Simulation summary

Crystal & Symmetry & Case & experiment & Method & Remark & Result \\
\hline
Mn$_2$As & P4/nmm & - & a = 3.77, c = 6.28 Å (C38 type) & PBEsol & - & density 7.760 g/cm³; mean distance to the nearest neighbour 2.408 Å; lattice constant a 3.557 Å; lattice constant c 6.251 Å; mean distance from the Mn site to its first shell of neighbours 2.625 Å \\
SnSi$_5$C$_6$ & C2 & P = 5 GPa & - & PBE & - & hole mass (harmonic mean over directions) 0.537 m_e \\
In4TeSe2S & P3m1 & - & - & PBE+D3(BJ) & - & density 5.382 g/cm³; mean distance to the nearest neighbour 2.680 Å; lattice constant a 4.075 Å; lattice constant c 16.67 Å; mean distance from the In site to its 4 nearest neighbours 2.710 Å \\
TiTe2 & - & sheet & - & LDA & without LO-TO splitting & highest zone-center phonon frequency 274 cm-1 \\